First-principles data

r²SCAN run on Mn-Ni-Sn compound MnNiSn in #216 finished: formation energy = -0.21 eV atom⁻¹
SevenNet-0+D3(BJ) (machine-learned potential) run on barium niobium oxide Ba4Nb2O9 in #176 finished: formation energy = -2.91 eV atom⁻¹